Simulation summary

According to r2SCAN, the (110) surface of Ti-Au-Cu-In compound TiAuCuIn (F-43m, #216) (6.8-Å-thick slab) has a work function of 4.63 eV.

At the r2SCAN level, the (100) surface of Pt4Cu5 (I4/mmm) (7.9 Å film) shows a work function of 4.86 eV.